formula  symmetry  case  theory  50% thermal conductivity accumulation frequency at 100 nm grain size [cm-1]  90% thermal conductivity accumulation frequency at 100 nm grain size [cm-1]
Sr2InAlO5  Cmc21  at 600 K  r2SCAN meta-GGA  86  399
lepidocrocite (iron(III) oxyhydroxide)  Cmc21  300 K  r2SCAN+U+rVV10  117  304
BiSr4AsO  I4mm  600 K  r2SCAN+rVV10  48  326
Nb3Si  I-4  at 300 K  r2SCAN meta-GGA  77  152